Computed values

N-adsorbed Cu(111) (θ = 18.2 N/nm², initially adsorbate-free surface), reaction N(g) → N(surface), cell area 0.66 nm² by RPBE//r²SCAN+rVV10 (remark: r2SCAN+rVV10 missed its lab check; a rebuilt layer, which a real surface needn't reach) => mean reaction energy (from zero up to this coverage) -3.45 eV
clean RuAl(110) surface after uptake of 1.0 Br atoms/nm², reaction Br(g) → Br(surface), cell area 1.00 nm² by RPBE//r²SCAN+rVV10 (remark: r2SCAN+rVV10 missed its lab check; r2SCAN+rVV10's magnetism here may be an artefact) => mean reaction energy (from zero up to this coverage) -2.84 eV
N-adsorbed Al(111) (θ = 10.9 N/nm², initially adsorbate-free surface), reaction N(g) → N(surface), cell area 0.83 nm² by r²SCAN+rVV10 (remark: this method missed its lab check; a rebuilt layer, which a real surface needn't reach) => mean reaction energy (from zero up to this coverage) -6.84 eV
O-adsorbed Ru(101̄0) (θ = 17.4 O/nm², initially adsorbate-free surface), reaction O(g) → O(surface), cell area 0.92 nm² by r²SCAN+rVV10 (remark: this method missed its lab check; a rebuilt layer, which a real surface needn't reach; r2SCAN+rVV10's magnetism here may be an artefact) => mean reaction energy (from zero up to this coverage) -4.98 eV
initially bare Ge(100), with buckled dimers (p(2×2)), after adsorbing 4.7 HF per nm², reaction HF(g) → HF(surface, split or whole), 1.28 nm² cell by r²SCAN+rVV10 (remark: this method missed its lab check on metals; a rebuilt layer, which a real surface needn't reach) => mean reaction energy (from zero up to this coverage) -1.42 eV, mean reaction energy (from 3.1 per nm² up to this coverage) -0.88 eV
fluorinated monoclinic ZrO2(001), with 7.5 bridging F per nm², after adsorbing 1.9 HF per nm², reaction HF(g) → HF(surface, split or whole), 1.07 nm² cell by HSE06//r²SCAN+rVV10 (remark: not checked against measurements) => mean reaction energy (from zero up to this coverage) -1.34 eV, mean reaction energy (from 0.9 per nm² up to this coverage) -1.40 eV
initially bare AlN(10-10), after adsorbing 3.2 HBr per nm², reaction HBr(g) → HBr(surface, split or whole), 0.93 nm² cell by RPBE//r²SCAN+rVV10 (remark: not checked against measurements) => mean reaction energy (from zero up to this coverage) -2.89 eV, mean reaction energy (from 2.2 per nm² up to this coverage) -2.63 eV
Cl-terminated Si(100)-(2×1), one Cl per dimer atom, after substituting F for 1.7 Cl per nm², reaction Cl(surface) + 1/2 F2(g) → F(surface) + 1/2 Cl2(g), cell area 1.18 nm² by rev-vdW-DF2//r²SCAN+rVV10 (remark: r2SCAN+rVV10 missed its lab check on metals) => mean reaction energy (from zero up to this coverage) -1.98 eV
initially bare Mo(100), after adsorbing 30.3 F per nm², reaction HF(g) → F(surface) + 1/2 H2(g), 0.79 nm² cell by r²SCAN+rVV10 (remark: this method missed its lab check; a rebuilt layer, which a real surface needn't reach; its electronic state is in doubt; r2SCAN+rVV10's magnetism here may be an artefact) => mean reaction energy (from zero up to this coverage) -0.95 eV
initially bare amorphous Al2O3, after adsorbing 14.4 HCl per nm², reaction HCl(g) → HCl(surface, split or whole), 1.11 nm² cell by rev-vdW-DF2//r²SCAN+rVV10 (remark: not checked against measurements; a rebuilt layer, which a real surface needn't reach; one patch of a glass that a learned potential made) => mean reaction energy (from zero up to this coverage) -0.77 eV, mean reaction energy (from 9.9 per nm² up to this coverage) -0.24 eV
rearranged bare β-Ga₂O₃(010) after HBr adsorption to a coverage of 0.7 nm⁻², reaction HBr(g) → HBr(surface, split or whole), cell area 1.37 nm² by HSE06//r²SCAN+rVV10 (remark: not checked against measurements) => mean reaction energy (from zero up to this coverage) -2.35 eV
Cl-adsorbed W(110) (θ = 10.6 Cl/nm², initially adsorbate-free surface), reaction Cl(g) → Cl(surface), cell area 0.85 nm² by RPBE//r²SCAN+rVV10 (remark: r2SCAN+rVV10 missed its lab check) => mean reaction energy (from zero up to this coverage) -3.15 eV
hydroxylated monoclinic HfO₂(1̄11), with 2.3 terminal OH and 2.3 bridging OH per nm², after replacing 4.6 OH per nm² by F, reaction OH(surface) + 1/2 F2(g) → F(surface) + 1/2 O2(g) + 1/2 H2(g), cell area 1.31 nm² by r²SCAN+rVV10 (remark: not checked against measurements) => mean reaction energy (from zero up to this coverage) -0.77 eV
O-adsorbed Pt(111) (θ = 22.5 O/nm², initially adsorbate-free surface), reaction H2O(g) → O(surface) + H2(g), cell area 0.80 nm² by rev-vdW-DF2//r²SCAN+rVV10 (remark: r2SCAN+rVV10 missed its lab check; a rebuilt layer, which a real surface needn't reach; r2SCAN+rVV10's magnetism here may be an artefact) => mean reaction energy (from zero up to this coverage) 1.62 eV
originally bare TiN(100) in which 1.4 N per nm² were replaced by 2 O apiece, reaction N(surface) + 2 H2O(g) → 2 O(surface) + NH3(g) + 1/2 H2(g), cell area 0.71 nm² by rev-vdW-DF2//r²SCAN+rVV10 (remark: not checked against measurements; a rebuilt layer, which a real surface needn't reach) => mean reaction energy (from zero up to this coverage) -1.35 eV
initially bare Ag(100), after adsorbing 18.1 Cl per nm², reaction Cl(g) → Cl(surface), 1.33 nm² cell by rev-vdW-DF2//r²SCAN+rVV10 (remark: r2SCAN+rVV10 missed its lab check; a rebuilt layer, which a real surface needn't reach) => mean reaction energy (from zero up to this coverage) -2.66 eV
single-layer MoS₂ with 11.5 adsorbed F atoms per nm², reaction F(g) → F(surface), cell area 1.40 nm² by RPBE//r²SCAN+rVV10 (remark: not checked against measurements; a rebuilt layer, which a real surface needn't reach; its electronic state is in doubt) => mean reaction energy (from zero up to this coverage) -2.71 eV
initially bare NiSi(010), in the setting Pnma, whose b is the shortest axis, after adsorbing 14.2 Cl per nm², reaction HCl(g) → Cl(surface) + 1/2 H2(g), 1.13 nm² cell by RPBE//r²SCAN+rVV10 (remark: not checked against measurements; a rebuilt layer, which a real surface needn't reach; the starting surface has a lower form) => mean reaction energy (from zero up to this coverage) -0.42 eV
H-adsorbed Ir(100) (θ = 13.6 H/nm², initially adsorbate-free surface), reaction 1/2 H2(g) → H(surface), cell area 1.18 nm² by RPBE//r²SCAN+rVV10 (remark: r2SCAN+rVV10 missed its lab check) => mean reaction energy (from zero up to this coverage) -0.53 eV, mean reaction energy (from 10.2 per nm² up to this coverage) -0.55 eV
initially clean rutile TiO₂(110) with 5.2 O atoms per nm² each replaced by 2 Br atoms, reaction O(surface) + 2 HBr(g) → 2 Br(surface) + H2O(g), cell area 1.15 nm² by RPBE//r²SCAN+rVV10 (remark: not checked against measurements; a rebuilt layer, which a real surface needn't reach; sensitive to the slab's thickness) => mean reaction energy (from zero up to this coverage) -0.02 eV, mean reaction energy (from 3.5 per nm² up to this coverage) -0.33 eV
GaN(101̄0) slab with 3.0 HF per nm² adsorbed on its originally bare surface, reaction HF(g) → HF(surface, split or whole), cell area 0.99 nm² by rev-vdW-DF2//r²SCAN+rVV10 (remark: not checked against measurements) => mean reaction energy (from zero up to this coverage) -2.62 eV, mean reaction energy (from 2.0 per nm² up to this coverage) -2.36 eV
originally clean (101̄0) surface of β-Si₃N₄ after replacement of 2 N with 3 O per site at a site density of 1.5 nm⁻², reaction 2 N(surface) + 3/2 O2(g) → 3 O(surface) + N2(g), cell area 1.32 nm² by HSE06//r²SCAN+rVV10 (remark: not checked against measurements; a rebuilt layer, which a real surface needn't reach) => mean reaction energy (from zero up to this coverage) -12.77 eV
Cl-adsorbed Ni(111) (θ = 9.6 Cl/nm², initially adsorbate-free surface), reaction HCl(g) → Cl(surface) + 1/2 H2(g), cell area 0.62 nm² by r²SCAN+rVV10 (remark: this method missed its lab check) => mean reaction energy (from zero up to this coverage) -1.07 eV
initially bare InP(110), after adsorbing 8.2 HCl per nm², reaction HCl(g) → HCl(surface, split or whole), 1.47 nm² cell by r²SCAN+rVV10 (remark: this method missed its lab check on metals; a rebuilt layer, which a real surface needn't reach) => mean reaction energy (from zero up to this coverage) -1.16 eV, mean reaction energy (from 6.1 per nm² up to this coverage) -0.69 eV
initially bare bixbyite In2O3(111), after replacing 5.1 O per nm² by S, reaction O(surface) + 1/2 S2(g) → S(surface) + 1/2 O2(g), cell area 1.78 nm² by rev-vdW-DF2//r²SCAN+rVV10 (remark: not checked against measurements) => mean reaction energy (from zero up to this coverage) 0.68 eV
initially bare Si0.5Ge0.5(100), with buckled dimers (p(2×2)), after adsorbing 13.1 F per nm², reaction 1/2 F2(g) → F(surface), cell area 1.23 nm² by rev-vdW-DF2//r²SCAN+rVV10 (remark: r2SCAN+rVV10 missed its lab check on metals; a rebuilt layer, which a real surface needn't reach; one random arrangement of the alloy) => mean reaction energy (from zero up to this coverage) -4.15 eV, mean reaction energy (from 9.8 per nm² up to this coverage) -3.80 eV
La₂O₃ (0001) facet (hexagonal phase, hydroxylated with OH, rearranged) after an areal HF uptake of 5.0 nm⁻², reaction HF(g) → HF(surface, split or whole), cell area 1.20 nm² by RPBE//r²SCAN+rVV10 (remark: not checked against measurements; a rebuilt layer, which a real surface needn't reach) => mean reaction energy (from zero up to this coverage) -1.47 eV, mean reaction energy (from 3.3 per nm² up to this coverage) -1.43 eV
S-substituted wurtzite ZnO(101̄0) (0.7 O per nm² replaced, starting from the bare surface), reaction O(surface) + 1/2 S2(g) → S(surface) + 1/2 O2(g), cell area 1.34 nm² by RPBE//r²SCAN+rVV10 (remark: not checked against measurements) => mean reaction energy (from zero up to this coverage) 0.49 eV
4H-SiC(0001), with one H on each top Si atom, after adsorbing 6.1 H per nm², reaction H(g) → H(surface), cell area 0.98 nm² by rev-vdW-DF2//r²SCAN+rVV10 (remark: r2SCAN+rVV10 missed its lab check on metals; a rebuilt layer, which a real surface needn't reach; on the hexagonally stacked one of this polytype's two terraces) => mean reaction energy (from zero up to this coverage) -2.21 eV
originally bare MgO(100) in which 2.8 O per nm² were replaced by 2 Cl apiece, reaction O(surface) + Cl2(g) → 2 Cl(surface) + 1/2 O2(g), cell area 1.41 nm² by RPBE//r²SCAN+rVV10 (remark: not checked against measurements; a rebuilt layer, which a real surface needn't reach) => mean reaction energy (from zero up to this coverage) -0.13 eV